Simulation summary

AlCoIrTi (F-43m) / HSE (remark: without LO-TO splitting) / maximum zone-center phonon frequency (no LO-TO splitting): 324 1/cm
VAgBeO4 (I-4) / r2SCAN+D3(BJ) (remark: without LO-TO splitting) / maximum zone-center phonon frequency (no LO-TO splitting): 907 1/cm
PtRb2 (Fm-3m) / MACE-MPA-0+D3(BJ) (machine-learned potential) (remark: without LO-TO splitting) / maximum zone-center phonon frequency (no LO-TO splitting): 72 1/cm
ordered Rb0.5Na0.5SbS2 (C2) / MACE-MPA-0 (machine-learned potential) (remark: doubtful: it relaxed to a cell whose proportions differ from the given one's by over 8%; without LO-TO splitting) / maximum zone-center phonon frequency (no LO-TO splitting): 321 1/cm
PtCsH2 (Cmcm) / GGA-PBEsol (remark: without LO-TO splitting) / maximum zone-center phonon frequency (no LO-TO splitting): 1649 1/cm
Au2Ti (I4/mmm), under biaxial strain of -2.4% in the (100) plane / GGA-PBEsol (remark: without LO-TO splitting) / maximum zone-center phonon frequency (no LO-TO splitting): 245 1/cm
ordered CuIn0.5Ga0.5Te2 (I-42m), under biaxial strain of +0.5% in the (001) plane / N12 (remark: without LO-TO splitting) / maximum zone-center phonon frequency (no LO-TO splitting): 210 1/cm
stannite CCdTS, uniaxial ε_[100] = +3.6%, ε⊥ = 0 / GGA-PBEsol (remark: without LO-TO splitting) / maximum zone-center phonon frequency (no LO-TO splitting): 322 1/cm